Simulation summary

Calculations on Mg3BaGeN4 in Cm with r2SCAN yield a static k value of 15.9.